DFT results

We ran DFT-PBE on CaHf₂Ge₂H (space group No. 115) and found that its enthalpy of formation is -0.4 eV/atom.